Calculated properties

crystal & symmetry & system & theory & remark & surface energy [J/m²] \\
\hline
orthorhombic Hf2ZnC & Cmcm, #63 & (001)-oriented surface, 6.7 Å film & PET-MAD-S 1.6 (machine-learned potential) & - & 1.90 \\
tetragonal Ag5Cu2 & I4/mmm, #139 & (110)-oriented surface, 10.0 Å film & r²SCAN & - & 1.12 \\
orthorhombic YNiAl2 & Cmmm, #65 & (100)-oriented surface, 8.3 Å film & HSE & doubtful: it includes the strain energy of another functional's geometry & 1.59 \\
tetragonal Sc3Ir2Zn & P4/mmm, #123 & (101)-oriented surface, 12.1 Å film & HSE & doubtful: it includes the strain energy of another functional's geometry & 2.13 \\
orthorhombic SrIn5 & Cmmm, #65 & (100)-oriented surface, 7.0 Å film & HISS & doubtful: it includes the strain energy of another functional's geometry & 0.50 \\
monoclinic Pd8SbP2 & C2/m, #12 & (100)-oriented surface, 3.5 Å film & HSE & doubtful: it includes the strain energy of another functional's geometry & 1.28 \\
hexagonal Sc3AgAl3Ge2 & P-62m, #189 & (10-10)-oriented surface, 5.8 Å film & DFT-LDA & doubtful: it includes the strain energy of another functional's geometry & 1.43 \\
RuCuAl4 & P4/mmm & (101) surface, 13.4 Å film & DFT-LDA & doubtful: it includes the strain energy of another functional's geometry & 1.39 \\
PdNiSb & F-43m & (110) surface, 4.1 Å film & TM & doubtful: it includes the strain energy of another functional's geometry & 1.45 \\
rhombohedral Sc4CoPd2Zn & R-3m, #166 & (10-10)-oriented surface, 6.6 Å film & HSE & doubtful: it includes the strain energy of another functional's geometry & 1.53 \\
tetragonal Ti4CO & I41md, #109 & (110)-oriented surface, 9.9 Å film & DFT-LDA & doubtful: it includes the strain energy of another functional's geometry & 3.29 \\
tetragonal MoIr2Al & P4/mmm, #123 & (110)-oriented surface, 6.0 Å film & GGA-PBEsol & - & 3.08 \\
Hf2PtNiSi2 & R3m & (11-20) surface, 10.4 Å film & HSE & doubtful: it includes the strain energy of another functional's geometry & 2.35 \\
tetragonal Rh5Cu & P4/mmm, #123 & (101)-oriented surface, 5.2 Å film & GGA-PBEsol & - & 2.68 \\
NaNiO2 & Pmmn & (010) surface, 4.5 Å film & r2SCAN+rVV10 & - & 0.67 \\
rhombohedral MgHfAs2 & R-3m, #166 & (10-10)-oriented surface, 6.6 Å film & GGA-PBEsol & - & 1.27 \\
orthorhombic InAl2NP2 & Imm2, #44 & (100)-oriented surface, 5.6 Å film & HSE & - & 1.03 \\
rhombohedral La2NiZnO6 & R-3, #148 & (11-20)-oriented surface, 5.5 Å film & CHGNet 0.3.0 (machine-learned potential) & - & 0.62 \\
monoclinic MgBe2Te3 & Cc, #9 & (010)-oriented surface, 18.9 Å film & PBEsol+D3(BJ) & doubtful: it includes the strain energy of another functional's geometry & 0.67 \\
TaCuZn2 & P4mm & (110) surface, 5.9 Å film & r2SCAN+D3(BJ) & - & 2.29 \\
SrSb2 & P21/m & (110) surface, 9.5 Å film & GGA-PBEsol & - & 0.58 \\
cubic NaTl2AlF6 & Fm-3m, #225 & (110)-oriented surface, 8.8 Å film & r²SCAN & - & 0.39 \\
monoclinic Nb4Ru & C2/m, #12 & (001)-oriented surface, 8.5 Å film & MACE-MPA-0 (machine-learned potential) & - & 2.26 \\
YZnGa3 & I4mm & (100) surface, 8.3 Å film & PET-OMAD-S (machine-learned potential) & - & 0.77 \\